Formula	Space group	Functional	Calculated band gap [eV]
orthorhombic Hf3 Pt5	Pbam	HSE	0.00